First-principles data

[SevenNet-0 (machine-learned potential)] HfZr3O8 (I-42m): ZrO2–HfO2 mixing energy (P42/nmc endmembers as reference) = -0.433 meV per atom